When ScInO3 (R3c) is calculated with MACE-MPA-0+D3(BJ) (machine-learned potential) (remark: without LO-TO splitting), the highest-frequency Γ mode without LO–TO splitting is 623 cm⁻¹.

We ran DFT-LDA on TaV2W3 (Cmmm) (remark: without LO-TO splitting) and found that its highest-frequency Γ mode without LO–TO splitting is 273 cm⁻¹.

When NiAgIn (P3m1) is calculated with MACE-MPA-0 (machine-learned potential) (remark: without LO-TO splitting), the highest-frequency Γ mode without LO–TO splitting is 166 cm⁻¹.

When MgSn2Br6 (P-31m) is calculated with DFT-LDA (remark: without LO-TO splitting), the highest-frequency Γ mode without LO–TO splitting is 220 cm⁻¹.